Computed values

Q: What does PBE+U give for NaSrMnO3 (space group Cmce)?
A: The formation energy per atom is -2.2 eV per atom.

Q: What does PBE give for Cu5S4Se (space group R3m) (remark: doubtful: it includes the strain energy of another functional's geometry)?
A: The formation energy per atom is -0.2 eV per atom.